We ran DFT-PBEsol on V6C5 in P3112 and found that its incompressibility is 258 GPa. When CeGa4 in Imma is calculated with DFT-r2SCAN, the incompressibility is 70 GPa. We ran DFT-r2SCAN on NaBeSb in P63/mmc and found that its incompressibility is 37 GPa. When monoclinic PbBr4 (lead tetrabromide) in #14 is calculated with r2SCAN+rVV10, the incompressibility is 9 GPa. When In8Ru(PF6)7F6 in P-1 is calculated with DFT-r2SCAN, the incompressibility is 15 GPa. We ran DFT-r2SCAN on tetragonal SrAg6Ge2 in #123 and found that its incompressibility is 78 GPa. When Ta2Te in P21/m is calculated with DFT-r2SCAN, the incompressibility is 125 GPa. When Ge7F16 in Cc is calculated with DFT-r2SCAN, the incompressibility is 17 GPa. We ran DFT-r2SCAN on tetragonal Sc4Bi2O in #139 and found that its incompressibility is 80 GPa. We ran DFT-r2SCAN on cubic Mn2RuSi in #216 and found that its incompressibility is 150 GPa. We ran DFT-r2SCAN on tetragonal Ba3CoO5 in #140 and found that its incompressibility is 78 GPa. When triclinic Cu2Mg(PO4)2 in #1 is calculated with r2SCAN+U+rVV10, the incompressibility is 100 GPa. We ran r2SCAN+rVV10 on orthorhombic AgZnGaSe3 in #21 and found that its incompressibility is 63 GPa. When monoclinic Zr4GeTe5 in #12 is calculated with r2SCAN+rVV10, the incompressibility is 57 GPa. We ran r2SCAN+rVV10 on hexagonal TlSb (thallium antimonide) in #186 and found that its incompressibility is 38 GPa. When triclinic Cu8HgMn7O16 in #2 is calculated with r2SCAN+U, the incompressibility is 121 GPa. We ran DFT-r2SCAN on tetragonal Li2PtGe2 in #141 and found that its incompressibility is 81 GPa. We ran DFT-r2SCAN on monoclinic CuMgV2O7 in #13 and found that its incompressibility is 80 GPa. We ran DFT-r2SCAN on trigonal BaMg2Bi2 in #164 and found that its incompressibility is 35 GPa. When tetragonal PbTe2 in #140 is calculated with DFT-PBEsol, the incompressibility is 44 GPa. We ran DFT-r2SCAN on tetragonal ThGa2 in #141 and found that its incompressibility is 102 GPa. We ran r2SCAN+rVV10 on orthorhombic GeBrF in #62 and found that its incompressibility is 16 GPa. We ran r2SCAN+rVV10 on orthorhombic NaSCN (sodium thiocyanate) in #62 and found that its incompressibility is 19 GPa. We ran DFT-r2SCAN on orthorhombic La2Pd5Cu5 in #47 and found that its incompressibility is 126 GPa. When NaLiNi2I2O12 in P2 is calculated with r2SCAN+U+rVV10, the incompressibility is 80 GPa. We ran DFT-r2SCAN on AlTi3N2 in P63/mmc and found that its incompressibility is 194 GPa. When cubic La3Cu3Bi4 in #220 is calculated with r2SCAN+rVV10, the incompressibility is 71 GPa. When pyrochlore Er2Mn2O7 is calculated with DFT-r2SCAN, the incompressibility is 221 GPa. We ran r2SCAN+rVV10 on Ag4Hg3Sn2Se9 in P1 and found that its incompressibility is 35 GPa. When CaTaO2N in Pna21 is calculated with DFT-r2SCAN, the incompressibility is 161 GPa. We ran DFT-r2SCAN on tetragonal SrMg6In2 in #123 and found that its incompressibility is 39 GPa. When tetragonal MgAu5Ga in #123 is calculated with DFT-r2SCAN, the incompressibility is 121 GPa.